{"formula": "CdZn3Se4", "sg": "#160", "case": "+1.2% (11-20) biaxial strain", "xc": "HSE06", "remark": "without LO-TO splitting", "maximum zone-center phonon frequency (no LO-TO splitting) [cm-1]": 230}